Simulation summary

Compound; Space group; Case; Functional; Remark; Substitution energy E_sub [eV]
zirconium diselenide; P4/nmm, #129; Bi-for-Se substitution (Bi_Se) (8-fold site), 1/16 substitution; LDA; doubtful: it includes the strain energy of another functional's geometry; 2.4